DFT results

According to r²SCAN, the (010) surface of Ga3N2P (Cmc21) (8.8 Å film) has a calculated band gap of 1.90 eV. According to HSE06+D3(BJ), an atomically thin sheet of uranyl metaborate (C2/c, No. 15) (layer number N = 1) has a calculated band gap of 4.96 eV.